Relaxed structures from a DFT study of Mg substituting for Co at the coincidence interface of Si-terminated CoSi2(111) with N-terminated WC-type TaN(0001)

They can include metastable forms and reference structures, such as a clean host or a free molecule. Learned potentials proposed many of the starting structures, and made any amorphous part.

A slab (Co34MgN48Si70Ta36), relaxed in r2SCAN with the first 45 atoms held:
189
Lattice="9.3964 3.255 0 -7.5171 6.51 0 0 0 36.38" pbc="T T F"
Ta 7.834 2.741 13.385
Ta 1.243 6.477 13.397
Ta -1.62 7.061 13.447
Ta -4.402 7.584 13.423
Ta 0.34 1.654 13.502
Ta 5.021 3.206 13.506
Ta 2.19 3.766 13.502
Ta -0.641 4.386 13.514
Ta -3.502 4.877 13.504
Ta 6.88 5.431 13.491
Ta 4.037 5.917 13.502
Ta 3.084 8.672 13.487
N -1.221 1.073 14.719
N 1.466 8.096 14.665
N -2.223 3.815 14.759
N 5.325 4.849 14.752
N -0.349 6.086 14.77
N -5.903 7.038 14.83
N 4.295 7.526 14.759
N -1.121 8.677 14.821
N 3.455 2.626 14.873
N 0.604 3.313 14.901
N 2.375 5.402 14.858
N -3.159 6.54 14.853
Si 0.085 7.573 15.648
Si -4.241 7.507 15.932
Si 1.646 4.193 16.083
Si -0.588 0.895 16.301
Si -2.207 4.074 16.448
Si 5.314 4.475 16.415
Si 3.679 7.435 16.369
Co -2.213 6.383 16.715
Co -6.064 6.495 16.767
Co 6.92 2.899 16.895
Co 3.489 3.047 16.857
Co 1.75 6.306 16.904
Co -0.223 3.015 17.001
Co 5.385 6.49 17.513
Si -0.274 5.268 17.642
Si -4.089 5.486 17.621
Si 1.522 8.485 17.634
Si -2.158 1.924 17.802
Si 5.203 1.877 17.822
Si 1.625 2.029 17.787
Si 3.479 5.184 17.825
N 1.542 0.548 6.513
N 6.242 2.173 6.504
N 3.427 2.716 6.516
N 0.609 3.263 6.521
N -2.211 3.804 6.524
N 8.124 4.35 6.513
N 5.307 4.887 6.523
N 2.492 5.428 6.514
N -0.333 5.97 6.507
N -3.156 6.511 6.512
N 4.364 7.599 6.519
N 1.545 8.142 6.5
Ta 3.112 1.078 7.578
Ta 0.295 1.626 7.587
Ta 7.812 2.709 7.565
Ta 4.995 3.249 7.584
Ta 2.177 3.792 7.588
Ta -0.644 4.336 7.591
Ta -3.465 4.875 7.592
Ta 6.874 5.423 7.594
Ta 4.058 5.961 7.593
Ta 1.237 6.503 7.567
Ta -1.587 7.045 7.571
Ta 3.113 8.674 7.578
N 1.546 0.539 9.144
N 6.243 2.166 9.133
N 3.429 2.708 9.148
N 8.127 4.347 9.144
N 2.493 5.413 9.145
N -0.334 5.957 9.137
N -3.154 6.499 9.143
N 1.551 8.132 9.128
N 0.609 3.253 9.154
N -2.212 3.794 9.157
N 5.308 4.878 9.156
N 4.368 7.585 9.152
Ta 7.815 2.714 10.536
Ta 1.236 6.502 10.54
Ta -1.587 7.046 10.549
Ta 3.113 1.078 10.553
Ta 0.297 1.63 10.57
Ta 4.996 3.251 10.568
Ta 2.177 3.79 10.571
Ta -0.647 4.337 10.576
Ta -3.468 4.873 10.576
Ta 6.873 5.427 10.578
Ta 4.056 5.958 10.577
Ta 3.114 8.674 10.558
N 1.54 0.534 12.001
N -1.255 1.105 11.991
N 6.249 2.165 11.976
N 3.439 2.707 12.006
N 0.612 3.267 12.024
N -2.214 3.808 12.03
N 5.311 4.867 12.024
N 2.49 5.401 11.996
N -0.342 5.971 11.979
N -3.158 6.495 11.992
N 4.35 7.582 12.02
N 1.55 8.13 11.952
Si 7.144 2.962 19.211
Si -2.169 6.247 19.152
Si -5.997 6.285 19.152
Si 1.561 6.267 19.195
Si -0.302 2.998 19.27
Si 3.429 3.008 19.251
Si 5.284 6.14 19.615
Co -4.085 5.125 19.86
Co -0.323 5.181 19.948
Co 1.537 8.435 19.932
Co 1.577 1.887 20.031
Co 5.276 1.865 20.04
Co 3.379 5.133 20.095
Co 7.217 5.117 20.058
Si -0.294 0.807 20.8
Si -2.174 4.085 20.779
Si 1.507 4.054 20.807
Si -4.097 7.275 20.794
Si -0.327 7.329 20.771
Si 3.387 7.356 20.787
Si 5.303 4.003 20.851
Si 1.555 1.884 22.338
Si 5.305 1.875 22.346
Si -4.09 5.133 22.259
Si -0.331 5.154 22.292
Si 1.543 8.41 22.289
Si 3.417 5.132 22.379
Si 7.182 5.134 22.362
Co -0.332 0.803 23.095
Co 5.299 4.046 23.12
Co -2.213 4.065 23.059
Co 1.53 4.056 23.095
Co -4.087 7.279 23.084
Co -0.32 7.314 23.067
Co 3.423 7.324 23.076
Si -5.975 6.225 23.845
Si 3.413 2.95 23.859
Si -0.344 2.971 23.865
Si 7.189 2.963 23.862
Si -2.202 6.223 23.854
Si 1.55 6.231 23.86
Si 5.305 6.233 23.852
Si -0.338 0.809 25.401
Si 1.542 4.042 25.375
Si 5.306 4.047 25.408
Si -2.216 4.057 25.353
Si -4.073 7.298 25.394
Si -0.32 7.307 25.36
Si 3.417 7.296 25.389
Co -5.968 6.22 26.134
Co 7.186 2.949 26.168
Co -0.345 2.988 26.175
Co 3.414 2.966 26.165
Co -2.179 6.215 26.166
Co 1.533 6.199 26.17
Co 5.318 6.224 26.161
Si 1.534 1.867 26.921
Si 5.297 1.879 26.925
Si -4.089 5.146 26.91
Si 3.436 5.138 26.921
Si 7.187 5.121 26.925
Si 1.565 8.381 26.917
Si -0.328 5.131 26.956
Si -5.967 6.215 28.438
Si -0.348 3.005 28.46
Si 3.431 2.954 28.454
Si 7.19 2.964 28.456
Si -2.166 6.209 28.451
Si 1.523 6.18 28.454
Si 5.303 6.214 28.452
Co 5.301 1.848 29.218
Co 1.486 1.891 29.207
Co 3.413 5.147 29.213
Co 7.21 5.133 29.217
Co -4.039 5.175 29.198
Co 1.566 8.32 29.204
Si -0.334 0.713 29.828
Si 5.306 4.043 29.844
Si -4.152 7.341 29.826
Si 3.498 7.335 29.82
Si -2.345 3.967 29.939
Si 1.682 3.966 29.933
Si -0.327 7.459 29.939
Mg -0.331 5.129 31.129
